- Cs1 Si1 Te2 (space group #121): the study of doping limits (r²SCAN, against HSE06's band edges) p-type doping limit above the valence-band top 0.79 eV
- Mo1 N2 Zn1 (space group #194): the study of doping limits (r²SCAN, against HSE06's band edges) p-type doping limit above the valence-band top -0.22 eV, n-type doping limit below the conduction-band bottom 1.06 eV
- SrGeO3 (space group Pm-3m): the study of doping limits (r²SCAN, against HSE06's band edges) p-type doping limit above the valence-band top 0.95 eV, n-type doping limit below the conduction-band bottom -1.67 eV
- Al2 Cu1 Ge4 Li1 N8 (space group #1): the study of doping limits (r²SCAN, against HSE06's band edges) p-type doping limit above the valence-band top 0.76 eV, n-type doping limit below the conduction-band bottom 1.06 eV, lower doping limit 0.76 eV
- Ag4 Au2 Ga3 In3 O12 (space group #12): the study of doping limits (r²SCAN, against HSE06's band edges) p-type doping limit above the valence-band top -0.88 eV, n-type doping limit below the conduction-band bottom 0.31 eV
- CsYTe2 (space group P63/mmc): the study of doping limits (r²SCAN+rVV10, against HSE06's band edges) p-type doping limit above the valence-band top -0.62 eV, n-type doping limit below the conduction-band bottom -1.07 eV
- Ca2 S1 Se1 (space group #166): the study of doping limits (r²SCAN+rVV10, against HSE06's band edges) p-type doping limit above the valence-band top -0.53 eV, n-type doping limit below the conduction-band bottom -1.35 eV
- Sr6Sn2O (space group P21/c): the study of doping limits (r²SCAN, against HSE06's band edges) p-type doping limit above the valence-band top -0.24 eV
- In1 O2 Rb1 (space group #61): the study of doping limits (r²SCAN, against HSE06's band edges) p-type doping limit above the valence-band top 0.98 eV
- O5 P1 Sb1 (space group #15): the study of doping limits (r²SCAN, against HSE06's band edges) p-type doping limit above the valence-band top 1.15 eV, n-type doping limit below the conduction-band bottom -0.88 eV
- Cd1 Li2 Se4 Sn1 (space group #121): the study of doping limits (r²SCAN+rVV10, against HSE06's band edges) p-type doping limit above the valence-band top 0.75 eV, n-type doping limit below the conduction-band bottom 0.31 eV, lower doping limit 0.31 eV
- O6 Pb2 Te1 (space group #149): the study of doping limits (r²SCAN, against HSE06's band edges) p-type doping limit above the valence-band top 0.74 eV, n-type doping limit below the conduction-band bottom 0.33 eV
- normal spinel magnesium orthostannate: the study of doping limits (r²SCAN, against HSE06's band edges) p-type doping limit above the valence-band top 1.88 eV, n-type doping limit below the conduction-band bottom -0.85 eV
- HgCdO2 (space group R-3m): the study of doping limits (r²SCAN, against HSE06's band edges) p-type doping limit above the valence-band top -0.09 eV, n-type doping limit below the conduction-band bottom -1.12 eV
- Ca1 Li2 O2 (space group #164): the study of doping limits (r²SCAN, against HSE06's band edges) p-type doping limit above the valence-band top 0.59 eV, n-type doping limit below the conduction-band bottom 1.59 eV
- K27 Li4 Na1 Si32 (space group #146): the study of doping limits (r²SCAN, against HSE06's band edges) p-type doping limit above the valence-band top 1.13 eV, n-type doping limit below the conduction-band bottom 0.43 eV, lower doping limit 0.43 eV
- Ba1 S2 Sr1 (space group #166): the study of doping limits (r²SCAN+rVV10, against HSE06's band edges) p-type doping limit above the valence-band top -0.27 eV, n-type doping limit below the conduction-band bottom -1.47 eV
- LaInSe2 (space group R-3m): the study of doping limits (r²SCAN+rVV10, against HSE06's band edges) p-type doping limit above the valence-band top 0.08 eV
- Be1 P4 Zn1 (space group #61): the study of doping limits (r²SCAN, against HSE06's band edges) p-type doping limit above the valence-band top -0.51 eV, n-type doping limit below the conduction-band bottom -0.57 eV
- K1 S1 Sc1 Se1 (space group #160): the study of doping limits (r²SCAN, against HSE06's band edges) p-type doping limit above the valence-band top -0.33 eV, n-type doping limit below the conduction-band bottom -0.55 eV, higher doping limit -0.33 eV
- wurtzite-derived Zn2PN3: the study of doping limits (r²SCAN, against HSE06's band edges) p-type doping limit above the valence-band top 0.46 eV, n-type doping limit below the conduction-band bottom 0.73 eV
- Li3 Nb1 S4 (space group #141): the study of doping limits (r²SCAN+rVV10, against HSE06's band edges) p-type doping limit above the valence-band top 0.47 eV, n-type doping limit below the conduction-band bottom 0.13 eV, lower doping limit 0.13 eV
- CsDyS2 (space group P63/mmc): the study of doping limits (r²SCAN+rVV10, against HSE06's band edges) p-type doping limit above the valence-band top -0.25 eV, n-type doping limit below the conduction-band bottom -0.97 eV
- Cu2 Si1 Te3 (space group #9): the study of doping limits (r²SCAN, against HSE06's band edges) p-type doping limit above the valence-band top -0.70 eV, n-type doping limit below the conduction-band bottom 0.51 eV
- half-Heusler HfPdSn: the study of doping limits (r²SCAN+rVV10, against HSE06's band edges) p-type doping limit above the valence-band top -0.68 eV, n-type doping limit below the conduction-band bottom -0.73 eV
- Cs2 Ge3 In6 Te14 (space group #164): the study of doping limits (r²SCAN+rVV10, against HSE06's band edges) p-type doping limit above the valence-band top 0.39 eV
- Ga1 In4 Mg10 Na5 Te20 (space group #82): the study of doping limits (r²SCAN+rVV10, against HSE06's band edges) p-type doping limit above the valence-band top 1.18 eV, n-type doping limit below the conduction-band bottom 0.92 eV, lower doping limit 0.92 eV
- Cd1 O6 Sn2 Zn1 (space group #146): the study of doping limits (r²SCAN, against HSE06's band edges) p-type doping limit above the valence-band top 1.82 eV, n-type doping limit below the conduction-band bottom -1.07 eV
- Cu2SiO3 (space group P2221): the study of doping limits (r²SCAN, against HSE06's band edges) p-type doping limit above the valence-band top -0.04 eV, n-type doping limit below the conduction-band bottom 1.47 eV
- Ca3 F2 Nb4 O12 (space group #15): the study of doping limits (r²SCAN, against HSE06's band edges) p-type doping limit above the valence-band top 1.86 eV
- LiCu2SbS4 (space group I-4): the study of doping limits (r²SCAN, against HSE06's band edges) p-type doping limit above the valence-band top -0.40 eV, n-type doping limit below the conduction-band bottom 0.12 eV
- Al2 S1 Se1 (space group #160): the study of doping limits (r²SCAN+rVV10, against HSE06's band edges) p-type doping limit above the valence-band top -0.16 eV, n-type doping limit below the conduction-band bottom -0.74 eV, higher doping limit -0.16 eV